Measurements on unstrained InP (F-43m) find a band gap of 1.35 eV (300 K). We ran GW (G0W0 from PBE) on indium phosphide (uniaxial strain ε = -0.5% along [110]) and found that its computed band gap is 1.27 eV.
We ran DFT-r2SCAN on cubic NaLaHfNbO6 [F-43m] and found that its energy of formation is -3.23 eV/atom.